- rutile SnO2 in P42/mnm: hybrid DFT (HSE06) theoretical direct gap E_g,dir 2.337 eV [experiment: band gap 3.7 eV (rutile)]